| crystal | system | method | remark | result |
|---|---|---|---|---|
| low-density a-InGaZnO$_4$ (ρ = 5.53 g/cm³) | in the absence of defects | r²SCAN ΔSCF | such values missed their lab check; a learned potential made the glass | change in the mean binding-energy difference O 1s less Ga 2p (relative to crystalline β-Ga2O3, mean over 8 quenched samples) -0.27 eV; change in the mean binding-energy difference O 1s less Ga 2p (relative to crystalline β-Ga2O3, lowest of 8 quenched samples) -0.39 eV; change in the mean binding-energy difference O 1s less Ga 2p (relative to crystalline β-Ga2O3, highest of 8 quenched samples) -0.17 eV; 1σ dispersion over 8 quenched configurations of the change in the site-averaged BE difference, O 1s minus Ga 2p 0.08 eV; change in the mean binding-energy difference O 1s less In 3d (relative to crystalline In2O3, mean over 8 quenched samples) 0.18 eV; change in the mean binding-energy difference O 1s less In 3d (relative to crystalline In2O3, lowest of 8 quenched samples) 0.02 eV |
| wurtzite ZnO with Mg on 25% of the cation sites, with the dopants confined to every second basal plane | stress-free, Zn36Mg12O48 cell, lowest unconstrained path found for polarization reversal in 48 formula units | LDA | not checked against measurements | ferroelectric switching energy barrier 60.8 meV per formula unit |
| gas-phase dissociative electron attachment e⁻ + YCl2(OMe) → YCl(OMe) + Cl⁻ | - | ωB97M-V//ωB97X-D3(BJ) | not checked against measurements | thermochemical threshold at 0 K 1.78 eV |
| gaseous Si5H12 | name: neopentasilane | ωB97X-D3(BJ) | - | Si-Si distance (center to ligand) 2.321 Å; smallest Si-Si-Si angle (at the central atom) 109 degrees; largest Si-Si-Si angle (at the central atom) 110 degrees |
| ZnF$_2$(110) facet | ligand transfer F* + AlCl(CH3)2 → Cl* + AlF(CH3)2, which hands Cl to a top Zn atom (originally bonded to 5 F), A = 1.65 nm² per surface cell | ωB97M-V//r²SCAN+rVV10 | r2SCAN+rVV10 missed its lab check on barriers; a higher saddle may lie on the way; a lower path may exist; the product has a lower form | overall barrier height with desorption, max(E$_j$ − E$_i$) for state j after state i 2.21 eV |
| Zn$_2$SiO$_4$ in the amorphous state | reaction Zn-O + H2O → Zn-OH + H-O of one molecule with one Zn-O bond, at one 2.07 Å bond picked as typical, with the attacked Zn bonded to 5 O, and the leaving O to 1 Si and 3 Zn at angles of 96°, 117° and 121° to the bond, before the molecule comes | r²SCAN+rVV10 | a learned potential made the glass | Bader charge on the attacked Zn atom 1.36 e; Bader effective charge of the departing O atom -1.48 e |
| fluorinated rutile SnO2(110), with 9.3 F per nm² | reaction Sn(CH3)* + F* + CH4(g) → Sn(CH3)2* + HF(g) at a top Sn atom (originally bonded to 5 O and 1 F), 1.29 nm² cell | rev-vdW-DF2//r²SCAN+rVV10 | not checked against measurements; a state may be metastable; sensitive to the slab's thickness | reaction energy of ligand uptake 2.83 eV |
| gaseous NbCl5(NH3) | name: amminepentachloroniobium | binary-encounter-Bethe (BEB) theory on Hartree-Fock orbitals with an ωB97M-V threshold | not checked against measurements; Hartree-Fock's electronic state may differ from DFT's | ionization rate constant K$_{iz}$ for Maxwellian electrons at T$_e$ = 2 eV 3e-16 m³/s; ionization rate constant K$_{iz}$ for Maxwellian electrons at T$_e$ = 3 eV 3.2e-15 m³/s; ionization rate constant K$_{iz}$ for Maxwellian electrons at T$_e$ = 5 eV 2.5e-14 m³/s; ionization rate constant K$_{iz}$ for Maxwellian electrons at T$_e$ = 10 eV 1.4e-13 m³/s |
| β-silicon nitride | carbon atom occupying a silicon lattice site neighboring a carbon atom occupying a silicon lattice site, charge -1, spin 1/2, about C1 symmetry, nucleus: Si with 4 N at 1.63 to 1.80 Å, 2.98 Å from the atom with the most spin | DD-PBE0 on HSE06 geometries | this charge is never the stable one | atomic spin population (Voronoi partitioning) 0.013 electrons |
| hydrogen-passivated silicon (110) surface outside the reaction site | reaction Si2H6(g) → Si2H5* + H* (dissociative adsorption) at two bonded surface atoms (bare Ge and bare Ge), lateral cell area of 1.25 nm² | transition-state theory on r²SCAN+rVV10 | this method missed its lab check on barriers | decadic logarithm of the rate per available site in 1/s, from the gas phase over the barrier, at 1 Torr and 400 °C -0.1; decadic logarithm of the rate per available site in 1/s, from the gas phase over the barrier, at 1 Torr and 600 °C 0.3; decadic logarithm of the rate per available site in 1/s, from the gas phase over the barrier, at 1 Torr and 800 °C 0.7; decadic logarithm of the rate per available site in 1/s, from the gas phase over the barrier, at 1 Torr and 1000 °C 1.0; base-10 logarithm of the rate constant (s⁻¹) at 400 °C, with the adsorbed state as the initial state 7.5; base-10 logarithm of the rate constant (s⁻¹) at 600 °C, with the adsorbed state as the initial state 8.5 |
| a-In–Ga–Zn–O with cation ratio In:Ga:Zn = 1:3:2 | Zn atom (bonded to 4 O; 3.02 Å from the defect) at an O vacancy (charge +2; the missing O was bonded to 1 In, 1 Ga and 1 Zn; nearest metals In at 2.2 Å, Ga at 2.5 Å, Zn at 2.7 Å, Zn at 3.0 Å and Ga at 3.8 Å) | HSE06 on r²SCAN geometries | such values missed their lab check; a learned potential made the glass; includes a lasting rearrangement of the glass | QCC C_Q for Zn-67 40.4 MHz |
| clean TiN(100) surface | reaction Ru(tmm)(CO)3 → Ru(tmm)(CO)2* + CO* (Ru(tmm)(CO)3 = tricarbonyl(trimethylenemethane)ruthenium) at a full inhibitor layer of butylphosphonic acid (bound by BuPO3H2 → PC4H10O3* + ½ H2; 5.6 per nm²), 10 Pa gas pressure, 1.78 nm² cell | transition-state theory on rev-vdW-DF2//r²SCAN+rVV10 | not checked against measurements; a surface atom is drawn up, over an unknown barrier; from a constrained structure, not a true saddle; its electronic state is in doubt; with estimated vibrations | log10(k/s⁻¹) from the adsorbed state at 250 °C -93.3 |
| gaseous ZnEt⁺ | singlet, cation of: ethylzinc | ωB97X-D3(BJ) | - | Hirshfeld charge of the zinc atom 0.80 e; Hirshfeld (stockholder) charge of the coordinated ethyl group 0.21 e |
| the transition state of the gas-phase reaction MoH2Cp2 + Si(O)(OSiH3)2 → MoH(OSiH(OSiH3)2)Cp2 | singlet path; second reactant: a molecular model of a silanone, which is an Si=O; surface modeled: silica | ωB97X-D3(BJ) | - | breaking molybdenum–hydrogen bond distance 2.28 angstrom; Mayer bond order of the breaking Mo–H bond 0.23; distance between the Mo and O atoms of the bond being made 2.75 angstrom; forming-bond Mo-O Mayer BO 0.23; distance between the Si and H atoms of the bond being made 1.52 angstrom; forming-bond Si-H Mayer BO 0.73 |
| an extra Ru atom in amorphous AlN | charge +2, mean over cells' lowest sites | r²SCAN | this method missed its lab check; a learned potential made the glass | NN distance around Ru 1.96 angstrom |
| a-In–Ga–Zn–O with cation ratio In:Ga:Zn = 4:1:1 | O atom (bonded to 3 In and 1 Ga; 2.93 Å from the defect) at an O vacancy holding one H (charge +1; as H on metal; the missing O was bonded to 3 In and 1 Zn; nearest metals In at 2.0 Å, In at 2.2 Å, Zn at 2.3 Å, In at 2.4 Å and Zn at 3.2 Å) | r²SCAN | such values missed their lab check; a learned potential made the glass | ¹⁷O C_Q -3.05 MHz; electric field gradient asymmetry parameter 0.57 |
| CH$_3$CH(CH$_3$)CH$_3$ adsorbed on the Ru(0001) surface | - | rev-vdW-DF2 | this method missed its lab check on binding energies | Gibbs adsorption energy within the harmonic approximation at 200 °C and 10 Pa 0.55 eV; Gibbs adsorption energy within the harmonic approximation at 300 °C and 10 Pa 0.77 eV; Gibbs adsorption energy within the harmonic approximation at 400 °C and 10 Pa 0.99 eV |
| adlayer of CN on silicon-terminated RhSi (011) of MnP prototype (lattice constants b < a < c) | lateral cell area: 1.58 nm² | rev-vdW-DF2 | the surface itself rearranges | work function for an areal density of 7.6 adsorbates per nm² 7.50 eV; average net Bader charge on each adsorbate at 7.6 nm^-2 -0.80 e; work function for an areal density of 10.7 adsorbates per nm² 8.78 eV; average net Bader charge on each adsorbate at 10.7 nm^-2 -0.68 e |
| gas-phase reaction Nb(OMe)5 + NH3 → Nb(NH2)(OMe)4 + MeOH | - | ωB97M(2)//PBE0-D3(BJ) | not checked against measurements; the saddle lies below the separated products; the barrier from the reactants' complex may be much higher | H$_{TS}$ − ΣH(separated reactants) at 298 K, one step 13.7 kJ/mol |
| AlN in the amorphous state | reaction Al-N + H2 → Al-H + H-N of one molecule with one Al-N bond, single site chosen for a low-energy product: bond length 1.79 Å, Al under attack bound to 4 N, departing N bound to 3 Al with angles of 107° and 136° to that bond | PBE0-D3(BJ) on r²SCAN+rVV10 geometries | the same calculation in r2SCAN+rVV10 missed its lab check on reaction energies; a learned potential made the glass; other bonds change too; the search is unsure in glasses with a metal; the attacked bond doesn't fully break | energy of reaction from the separated gas molecule and glass, negative when energetically favored -1.20 eV |
| amorphous HfO2 with 6.7 OH per nm² | dimethylbis(methylcyclopentadienyl)hafnium adsorbed on a full inhibitor layer of (dimethylamino)trimethylsilane (bound by SiMe3(NMe2) + H* → SiC3H9* + C2H7N; 2.5 per nm²), 1.19 nm² cell | transition-state theory on rev-vdW-DF2//r²SCAN+rVV10 | not checked against measurements; one patch of a glass that a learned potential made; with estimated vibrations | 150 °C rate constant for desorption as the intact molecule, as log10(k/s⁻¹) 11.9 |
| gas-phase dissociative electron attachment e⁻ + CH2=C=O → CHCO⁻ + H | parent molecule: ketene | ωB97M-V//ωB97X-D3(BJ) | not checked against measurements | thermochemical threshold at 0 K 2.29 eV |
| clean, stepped (001) surface of silicon (2×1, SB steps, rebonded edge) | reaction SiH3Cl(g) → SiH2Cl* + H* (dissociative adsorption) at the two atoms of the upper terrace's last dimer (bare Si and bare Si), lateral cell area of 4.73 nm² | transition-state theory on RPBE//r²SCAN+rVV10 | r2SCAN+rVV10 missed its lab check on barriers; the steps were kept buckled, though a level form with spins is lower in some methods | decadic logarithm of the rate per available site in 1/s, from the gas phase over the barrier, at 1 Torr and 400 °C 0.1; decadic logarithm of the rate per available site in 1/s, from the gas phase over the barrier, at 1 Torr and 600 °C 0.5; decadic logarithm of the rate per available site in 1/s, from the gas phase over the barrier, at 1 Torr and 800 °C 0.8; decadic logarithm of the rate per available site in 1/s, from the gas phase over the barrier, at 1 Torr and 1000 °C 1.0 |
| the gas-phase ion-pair formation e⁻ + CuCl(PMe3) → Cu(PMe3)⁺ + Cl⁻ + e⁻ | - | B2GP-PLYP-D3(BJ)//ωB97X-D3(BJ) | not checked against measurements | thermochemical threshold at 0 K 6.77 eV |
| unsupported 8-cation-layer ZrO$_2$ (201) slab cleaved from the antipolar Pbca phase | indexing cell: 10.1 × 5.3 × 5.1 Å, adsorbates: none | one-shot HSE06 on r²SCAN+rVV10 orbitals and geometries | not checked against measurements | specific surface energy (mean of both faces) 1.45 J/m2; relative energy with the bulk monoclinic (P21/c) phase set to zero 479.6 meV per cation; bulk energy difference ΔE, parent phase minus monoclinic (P21/c) phase 54.5 meV per cation |
| MoOCl4 adsorbed on bare Cu(111) | coverage 1.14 per nm², intact | vdW-DF2 | the same calculation in r2SCAN+rVV10 missed its lab check; at best metastable, as a reacted form is lower in r2SCAN+rVV10 | ΔE$_{ads}$ (negative means binding) -1.70 eV |
| near-interface N dangling bond with three Ga back bonds for SiO$_2$ on polar-oriented GaN | 0.8 Å into the GaN from interface 2, the N face, (000-1), of GaN against SiO2, total charge 0, reaction: N• + H2 → N-H + H | HISS | one path at one site in one model; not checked against measurements | E$_{TS}$ relative to neutral DB + H$_2$(g) 0.71 eV; ΔE$_{FS}$ vs. DB⁰ + H$_2$(g) -0.14 eV; reaction energy referenced to isolated reactants, with the products fully separated -0.42 eV |
| the gas-phase dissociation Ru(CO)4(SMe2)⁺ → Ru(CO)3(SMe2) + CO⁺ | - | ωB97M-V//ωB97X-D3(BJ) | not checked against measurements | dissociation energy (T = 0 K) 8.74 eV |
| an extra Mg atom in organosilicate glass (SiCOH) with one methyl group to each Si | charge +2, mean over cells' lowest sites | r²SCAN | this method missed its lab check; the glass is a bond-switching model | NN distance around Mg 2.02 angstrom |
| combined attack of H$_3$PO$_4$ and H$_3$O⁺ on a Si(OSiH$_3$)$_3$-OH cluster representing SiO$_2$ with Si–O bond rupture in aqueous medium | 3 additional explicit water molecules, 1 M preassociated etchant, associative pathway | ωB97M-V/SMD//B3LYP-D4 | this method missed its lab check; in ωB97M-V/SMD it lies below a neighboring minimum, so is no barrier from that side | relative free energy of TS2 at 25 °C (Si-O cleavage, separated reactants taken as zero) 51.1 kJ/mol |
| MnP-type NiSi(010) roughened by a compact island of about half a monolayer of its own atoms | in-plane cell area 114 Å² | r²SCAN + Boltzmann transport | this method missed its lab check on pure metals | 1 − p, with p the Fuchs specularity parameter (0 for specular reflection) 0.838; direction-averaged (ρ − ρ$_{bulk}$)·d per surface of a thick film 18.17 μΩ cm nm; surface-scattering contribution to the resistivity–thickness product per surface, thick-film limit, current along [100] 13.71 μΩ cm nm; surface-scattering contribution to the resistivity–thickness product per surface, thick-film limit, current along [001] 22.64 μΩ cm nm |
| amorphous In-Ga-Zn oxide (In:Ga:Zn = 4:2:3) | H atom (of a hydroxyl; nearest O at 0.973 and 2.15 Å; its O has Zn at 1.98 Å (which has 5 O), In at 2.23 Å (5 O), In at 2.38 Å (6 O)) at interstitial H (charge -1; as a hydroxyl; nearest metals Zn at 2.4 Å, In at 2.6 Å, In at 2.6 Å, In at 3.0 Å and In at 3.0 Å) | LAK on r²SCAN geometries | such values missed their lab check, which had only other elements; a learned potential made the glass; it may ionize in a larger cell; metals trap two of the electrons, and in HSE06 such forms are almost never as stable as charge +1; includes a lasting rearrangement of the glass | ²H NMR quadrupolar coupling parameter C_Q 0.279 MHz; electric field gradient asymmetry parameter 0.07 |